Computed values

Task: estimate the HSE06 result for the (001) surface of LuPb2 (I4/mmm) (11.0 Å film) (remark: doubtful).
Answer: density of states within about 0.2 eV of the Fermi level 0.520 states/eV per atom

Q: What does PBEsol give for the (110) surface of Pt3Ag2 (I4/mmm) (7.8 Å film)?
A: The density of states within about 0.2 eV of the Fermi level is 0.899 states/eV per atom.

Task: estimate the HSE06 result for substitutional nitrogen on the selenium site (N_Se) in a sheet of SbSeCl (1 in 10) (remark: doubtful).
Answer: net spin moment of the cell 1 μB

Task: estimate the PBEsol result for MgAuIn (F-43m).
Answer: volume 22.1 Å³ per atom

Q: What does LDA give for neutral antisite titanium on the vanadium sublattice (Ti_V) in TiV2Mn (Immm) (36-atom cell, from the pure elements) (remark: doubtful: it includes the strain energy of another functional's geometry)?
A: The formation energy is -0.03 eV.

Task: estimate the r2SCAN+D3(BJ)-ATM result for Zr3Ga3Al (C2/m).
Answer: density of states within about 0.4 eV of the Fermi level 0.462 states/eV per atom

Q: What does PBEsol+DMFT give for the (010) surface of Ti3Ru (Cmcm) (4.4 Å film)?
A: The largest lasting moment of a d shell in the paramagnet is 0.215 μB, the largest instantaneous moment of a d shell is 1.699 μB and the mass enhancement of the quasiparticles is 1.191.

Q: What does r2SCAN+rVV10+SOC give for La2PbI2 (R-3m)?
A: The computed band gap is 0.18 eV.

Task: estimate the SCAN+rVV10 result for substitutional indium on the iridium site (In_Ir) in A15 Mo3Ir (1 in 8).
Answer: density of states within about 0.4 eV of the Fermi level 0.946 states/eV per atom

Q: What does HSE06 give for the (110) surface of YScCu2 (P4/mmm) (4.7 Å film) (remark: doubtful)?
A: The density of states within about 0.2 eV of the Fermi level is 0.737 states/eV per atom.

Task: estimate the HSE06 result for a neutral aluminum monovacancy (V_Al) in Ga5AlP4Sb2 (Pmm2) (48-atom cell).
Answer: computed widest gap near the Fermi level 1.089 eV and computed gap between filled and empty levels 0.000 eV

Q: What does PBEsol give for the (010) surface of La2PdZn (P21/m) (9.2 Å film)?
A: The density of states within about 0.2 eV of the Fermi level is 0.876 states/eV per atom.

Q: What does r2SCAN give for substitutional platinum on the copper site (Pt_Cu) in CsCu3O2 (P-3m1) (16.7% Pt)?
A: The lattice constant a is 5.123 Å, the lattice constant c is 5.636 Å, the mean distance from the doped site to its 2 nearest neighbours is 2.020 Å and the change in volume per atom is 1.224 %.

Q: What does rVV10 give for a neutral sulfur monovacancy (V_S) (3-fold site) in Bi2Sb4S2Te7 (P3m1) (45-atom cell, from the pure elements)?
A: The formation energy is 1.45 eV.

Q: What does r2SCAN give for a neutral Mn-on-Mo antisite in Mo2CrMn3 (R-3m) (24-atom cell) (remark: doubtful)?
A: The mean outward shift of the defect site's first shell of neighbours is -0.010 Å and the largest shift of a host atom is 0.081 Å.

Task: estimate the HSE06 result for the (110) surface of CoPTe (P21/c) (12.2 Å film) (remark: doubtful: it includes the strain energy of another functional's geometry).
Answer: surface energy 1.46 J/m²

Q: What does PBEsol give for a neutral nitrogen monovacancy (V_N) (site 2 of 4) in Ti4Nb3N7 (C2/m) (42-atom cell)?
A: The density of states within about 0.4 eV of the Fermi level is 0.412 states/eV per atom.

Q: What does r2SCAN give for a neutral Ta vacancy (17-fold site) in Ta3GeN (Cmcm) (30-atom cell)?
A: The density of states within about 0.4 eV of the Fermi level is 0.437 states/eV per atom.

Q: What does PBEsol give for the (100) surface of WTaAs3 (C2/m) (11.0 Å film)?
A: The surface energy is 0.83 J/m².

Q: What does r2SCAN+D3(BJ) give for neutral antisite gallium on the aluminum sublattice (Ga_Al) (site 2 of 3) in ScGa4Al3N8 (Cm) (32-atom cell, from the pure elements)?
A: The formation energy is 1.92 eV.

Task: estimate the HSE12s result for substitutional palladium on the copper site (Pd_Cu) in a sheet of Cu2SnCl6 (1 in 8) (remark: doubtful).
Answer: electron affinity 4.35 eV

Q: What does HSE06 give for substitutional titanium on the vanadium site (Ti_V) in CoVO4 (C2/m) (1 in 6)?
A: The computed gap between filled and empty levels is 2.177 eV, the net spin moment of the cell is 1 μB and the largest spin moment on one atom is 0.858 μB.

Task: estimate the PET-OMat-S (machine-learned potential) result for Ba3CaMg2 (P4/mmm) (remark: without LO-TO splitting).
Answer: highest zone-center phonon 144 cm⁻¹

Q: What does r2SCAN give for substitutional germanium on the aluminum site (Ge_Al) in ScAl2Si (P4/mmm) (1 in 16)?
A: The lattice constant a is 3.930 Å, the lattice constant c is 4.291 Å, the mean distance from the doped site to its 12 nearest neighbours is 2.924 Å and the change in volume per atom is 0.450 %.

Task: estimate the PBEsol result for the (001) surface of Mn6Co5Ni (Immm) (12.0 Å film).
Answer: magnetic moment 2.05 μB per atom

Task: estimate the MS-PBEl result for a neutral Al vacancy (site 1 of 3) in SrY2Al9 (R-3m) (48-atom cell, from the pure elements) (remark: doubtful: it includes the strain energy of another functional's geometry).
Answer: formation energy 1.44 eV

Task: estimate the r2SCAN result for the (100) surface of HoVO4 (I41/amd) (3.6 Å film).
Answer: largest spin moment on one atom 3.891 μB

Q: What does HSE06 give for Hf4IrAs (P4/mcc)?
A: The computed band gap is 0.00 eV.

Q: What does HISS give for a (010)-oriented slab of Cs2HOCl (about 9 Å thick (on the ordered crystal's own axes), with Rb for the outermost Cs)?
A: The computed smallest direct gap is 5.376 eV.

Task: estimate the SG4 result for Zr7SnNb2C4N6 (Cm) (far pair) (remark: doubtful: it includes the strain energy of another functional's geometry).
Answer: interaction energy of the pair (negative for attraction) -0.063 eV

Q: What does r2SCAN give for Hf2Zr2Zn2In5 (Pm)?
A: The transverse speed of sound in a polycrystal is 2.540 km/s and the elastic Debye temperature is 306.4 K.

Q: What does r2SCAN give for ThS2 (Fm-3m)?
A: The lattice constant a is 6.680 Å.